LAK on r²SCAN geometries run on amorphous In-Ga oxide (In:Ga = 2:1), O atom (bonded to 3 In and 1 Ga; 3.43 Å from the defect) at interstitial H (charge -1; as a hydroxyl; nearest metals Ga at 2.4 Å, In at 2.5 Å, Ga at 2.6 Å, In at 2.6 Å and In at 2.7 Å) (remark: such values missed their lab check; a learned potential made the glass; metals trap two of the electrons, and in HSE06 such forms are almost never as stable as charge +1; the sign means little, as η is near 1) finished: ¹⁷O C_Q = 1.72 MHz
LAK on r²SCAN geometries run on amorphous InGaZnO4 generated with a cooling rate of 270 K/ps, O atom (bonded to 1 In and 2 Ga; 3.21 Å from the defect) at an O vacancy (charge +2; the missing O was bonded to 1 In, 1 Ga and 2 Zn; nearest metals In at 2.4 Å, Zn at 2.4 Å, Ga at 2.6 Å, Zn at 3.0 Å and Zn at 3.2 Å) (remark: such values missed their lab check; a learned potential made the glass) finished: ¹⁷O C_Q = 4.92 MHz
r2SCAN run on a-In–Ga–Zn–O with cation ratio In:Ga:Zn = 2:1:1, O atom (bonded to 3 In and 1 Ga; 3.42 Å from the defect) at an O vacancy holding one H (charge +1; as H on metal; the missing O was bonded to 2 In and 2 Zn; nearest metals Zn at 2.0 Å, In at 2.2 Å, In at 2.2 Å, Zn at 2.5 Å and Zn at 3.5 Å) (remark: such values missed their lab check; a learned potential made the glass) finished: ¹⁷O C_Q = -3.43 MHz, quadrupolar asymmetry parameter ηQ = 0.17
HSE06 on r²SCAN geometries run on amorphous Ga2O3, O atom (bonded to 4 Ga; 3.70 Å from the defect) at interstitial H (charge +1; as a hydroxyl; nearest metals Ga at 2.4 Å, Ga at 2.6 Å, Ga at 2.6 Å, Ga at 3.1 Å and Ga at 3.4 Å) (remark: such values missed their lab check; a learned potential made the glass; includes a lasting rearrangement of the glass) finished: ¹⁷O C_Q = -0.74 MHz
r2SCAN run on a-In–Ga–Zn–O with cation ratio In:Ga:Zn = 1:1:2, O atom (bonded to 3 In and 1 Zn; 3.52 Å from the defect) at an O vacancy (charge +2; the missing O was bonded to 2 In and 2 Zn; nearest metals In at 2.0 Å, Zn at 2.4 Å, In at 2.5 Å, Zn at 3.2 Å and Zn at 3.3 Å) (remark: such values missed their lab check; a learned potential made the glass; includes a lasting rearrangement of the glass) finished: ¹⁷O C_Q = -2.43 MHz, quadrupolar asymmetry parameter ηQ = 0.39
r2SCAN run on a-In–Ga–Zn–O with cation ratio In:Ga:Zn = 5:1:3, O atom (bonded to 3 In; 3.47 Å from the defect) at interstitial H (charge -1; as a hydroxyl; nearest metals Zn at 2.6 Å, In at 2.8 Å, In at 2.9 Å, In at 3.1 Å and In at 3.1 Å) (remark: such values missed their lab check; a learned potential made the glass; metals trap two of the electrons, and in HSE06 such forms are almost never as stable as charge +1; includes a lasting rearrangement of the glass) finished: ¹⁷O C_Q = 4.38 MHz, quadrupolar asymmetry parameter ηQ = 0.73
r²SCAN with semicore states run on a-In–Ga–Zn–O with cation ratio In:Ga:Zn = 2:2:1, O atom (bonded to 2 In and 1 Ga at 1.83 to 2.13 Å), quenched sample no. 4, free of defects (remark: such values missed their lab check; a learned potential made the glass) finished: ¹⁷O C_Q = 5.85 MHz